DFT results

Task: estimate the HSE06 on r2SCAN+rVV10 geometries result for a free-standing ZrO₂ slab (parent phase: polar orthorhombic Pca21, orientation: (111), cation layers: 2) (polar c axis, coverage of 4 H₂O per 46 Å² on each face) (remark: not checked against measurements; some molecules are loosely bound and turn easily; sensitive to the arrangement of H).
Answer: vacuum level difference between the polar faces (positive minus negative) -0.38 eV and change in ionization potential relative to the bare film (from the bulk VBM, averaged over both surfaces) -1.31 eV

Task: estimate the r2SCAN on r2SCAN+rVV10 geometries result for a free-standing HfO₂ slab (parent phase: polar orthorhombic Pca21, orientation: (101), cation layers: 8) (polar c axis, coverage of 3 NH₃ per 36 Å² on each face) (remark: not checked against measurements; it may have no barrier to the lower form; some molecules are loosely bound and turn easily; sensitive to the arrangement of H; only metastable).
Answer: vacuum level difference between the polar faces (positive minus negative) -2.51 eV

Q: What does r2SCAN on r2SCAN+rVV10 geometries give for a free-standing Hf₀.₅Zr₀.₅O₂ slab (parent phase: polar orthorhombic Pca21, orientation: (001), cation layers: 6) (alternating hafnium and zirconium planes, polar direction c, 1 by 2 cell of area 53 Å² in which the positive face gains 2 OH⁻ and the negative face gains 2 H⁺) (remark: not checked against measurements; sensitive to the arrangement of H)?
A: The vacuum level difference between the polar faces (positive minus negative) is 0.95 eV.